- Ba1 O8 S2 Zn1 (P-3, trigonal): PBEsol elastic constant C13 29.66 GPa, elastic constant C33 80.70 GPa, elastic constant C44 30.40 GPa, Poisson's ratio (Hill average) 0.210, longitudinal speed of sound in a polycrystal 4.473 km/s, transverse speed of sound in a polycrystal 2.709 km/s
- Co1 Cu8 Ni2 Ru1 (I4/mmm, tetragonal): PBEsol elastic constant C13 166.1 GPa, elastic constant C33 244.0 GPa, elastic constant C44 111.0 GPa, largest spin moment on one atom 1.651 μB, Poisson's ratio (Hill average) 0.340
- Ag1 Cr1 Rh6 (P4/mmm, tetragonal): PBEsol elastic constant C13 186.5 GPa, elastic constant C33 384.4 GPa, elastic constant C44 154.5 GPa, largest spin moment on one atom 0.822 μB, Poisson's ratio (Hill average) 0.278, longitudinal speed of sound in a polycrystal 6.056 km/s
- H1 Mg1 Ra1 Sb1 (P3m1, trigonal), on the lattice of RaMgAsH: PBEsol elastic constant C13 41.96 GPa, elastic constant C33 56.19 GPa, elastic constant C44 39.92 GPa, Poisson's ratio (Hill average) 0.280, longitudinal speed of sound in a polycrystal 3.855 km/s, transverse speed of sound in a polycrystal 2.130 km/s
- Nb1 Ni2 Rh1 (P4/mmm, tetragonal): HSE06 elastic constant C13 171.4 GPa, elastic constant C33 362.6 GPa, elastic constant C44 143.9 GPa, Poisson's ratio (Hill average) 0.287, longitudinal speed of sound in a polycrystal 6.343 km/s, transverse speed of sound in a polycrystal 3.467 km/s
- Ni2 Si2 Ti1 Zr1 (R3m, rhombohedral): r2SCAN elastic constant C13 99.71 GPa, elastic constant C33 284.0 GPa, elastic constant C44 93.47 GPa, Poisson's ratio (Hill average) 0.254, longitudinal speed of sound in a polycrystal 7.129 km/s, transverse speed of sound in a polycrystal 4.093 km/s
- Be1 S3 Se2 Zn4 (R3m, rhombohedral): PBEsol elastic constant C13 44.56 GPa, elastic constant C33 147.1 GPa, elastic constant C44 29.69 GPa, Poisson's ratio (Hill average) 0.304, longitudinal speed of sound in a polycrystal 5.169 km/s, transverse speed of sound in a polycrystal 2.744 km/s
- Ba2 Ir1 O4 (I4/mmm, tetragonal), on the lattice of Sr2IrO4: HSE06 elastic constant C13 120.6 GPa, elastic constant C33 386.6 GPa, elastic constant C44 35.05 GPa, Poisson's ratio (Hill average) 0.409, longitudinal speed of sound in a polycrystal 5.441 km/s, transverse speed of sound in a polycrystal 2.139 km/s
- Pd2CuSn (P4/mmm): optB88-vdW elastic constant C13 124.1 GPa, elastic constant C33 181.1 GPa, elastic constant C44 50.63 GPa, Poisson's ratio (Hill average) 0.366, longitudinal speed of sound in a polycrystal 4.341 km/s, transverse speed of sound in a polycrystal 1.996 km/s
- Cu1 Hf1 Ti2 (P4/mmm, tetragonal): PBEsol elastic constant C13 108.7 GPa, elastic constant C33 152.9 GPa, elastic constant C44 75.66 GPa, Poisson's ratio (Hill average) 0.313, longitudinal speed of sound in a polycrystal 4.798 km/s, transverse speed of sound in a polycrystal 2.501 km/s
- B1 Ge1 Li1 S4 (I-4, tetragonal): PBEsol elastic constant C13 38.65 GPa, elastic constant C33 62.07 GPa, elastic constant C44 33.60 GPa, Poisson's ratio (Hill average) 0.281, longitudinal speed of sound in a polycrystal 5.171 km/s, transverse speed of sound in a polycrystal 2.855 km/s
- Al1 Ni2 Ta1 (P4/mmm, tetragonal): r2SCAN elastic constant C13 160.2 GPa, elastic constant C33 288.0 GPa, elastic constant C44 134.6 GPa, Poisson's ratio (Hill average) 0.315, longitudinal speed of sound in a polycrystal 5.468 km/s, transverse speed of sound in a polycrystal 2.842 km/s
- Ge2 Mn1 V1 Zr2 (P-4m2, tetragonal): r2SCAN (remark: doubtful) elastic constant C13 66.35 GPa, elastic constant C33 258.7 GPa, elastic constant C44 82.35 GPa, largest spin moment on one atom 3.357 μB, orbital moment of the most magnetic element 0.009 μB, Poisson's ratio (Hill average) 0.250
- Ni5Au (P4/mmm): r2SCAN elastic constant C13 172.5 GPa, elastic constant C33 226.1 GPa, elastic constant C44 104.4 GPa, largest spin moment on one atom 0.800 μB, Poisson's ratio (Hill average) 0.334, longitudinal speed of sound in a polycrystal 5.098 km/s
- Fe6 Ni2 Pd1 Pt3 (P4/mmm, tetragonal): PBEsol elastic constant C13 160.6 GPa, elastic constant C33 323.2 GPa, elastic constant C44 131.9 GPa, largest spin moment on one atom 2.876 μB, Poisson's ratio (Hill average) 0.288, longitudinal speed of sound in a polycrystal 5.383 km/s
- NpOs2Si2 (I4/mmm): PBEsol elastic constant C13 148.7 GPa, elastic constant C33 299.2 GPa, elastic constant C44 73.59 GPa, largest spin moment on one atom 3.263 μB, Poisson's ratio (Hill average) 0.348, longitudinal speed of sound in a polycrystal 4.524 km/s